{"compound": "CH₃CH₂O adsorbed on PF₃-precovered Mo(110) with 3.6 PF₃ per nm²", "system": "supercell area of 1.12 nm²", "method": "optB88-vdW//rev-vdW-DF2", "remark": "the same calculation in rev-vdW-DF2 missed its lab check on clean surfaces", "formation energy taking CH₄(g), H₂O(g) and H₂(g) as reference states [eV]": -0.44, "weakening of adsorption relative to the clean surface (positive if weaker) [eV]": -0.18}